Within TM, Sr2ZrTaO6 (space group P-1, #2) is found to have a density of states within about 0.4 eV of the Fermi level of 0.229 states/eV per atom.
Within r²SCAN, a neutral tin-site vacancy (V(Sn)) in Y5SnSi2 (space group I4/mcm, #140) (32-atom cell) is found to have a density of states within about 0.4 eV of the Fermi level of 0.944 states/eV per atom.
N substituting for C in Ti4NbC4 (space group I4/m) (1 in 16) was studied in HSE06, where its density of states within about 0.4 eV of the Fermi level equals 0.288 states/eV per atom.
Ti4MoNi (space group P4/mmm, #123) was studied in r²SCAN, where its density of states within about 0.4 eV of the Fermi level equals 1.336 states/eV per atom.